Calculated properties

When a Zn atom (bonded to 4 O; to 5 O without the defect; 2.46 Å from the defect) at an O vacancy holding two H (charge +2; as one H on metal and a hydroxyl; the missing O was bonded to 1 In, 1 Ga and 1 Zn; nearest metals Ga at 1.8 Å, In at 2.4 Å, Zn at 2.5 Å, Zn at 3.0 Å and Ga at 3.6 Å) in InGaZnO₄ in the amorphous phase is calculated with LAK on r²SCAN geometries (remark: such values missed their lab check; a learned potential made the glass), the quadrupole coupling C_Q of ⁶⁷Zn is 17.1 MHz.